Formula  Space group  Theory  Volume [Å³ per atom]
Mn₂PdPt₅  Pbam, No. 55  r²SCAN  14.9
LaNi2Zn  R-3m  r²SCAN  18.0